| Crystal | Space group | System | Theory | Result |
|---|---|---|---|---|
| PbSnTe2 | R-3m | (11-20) surface, 9.0 Å film | WC | ionization potential 4.48 eV |
| Al1 Ga2 Sb3 | P3m1 | (11-20) slab, 4.4 Å slab | HSE06@PBE | electron affinity 3.53 eV |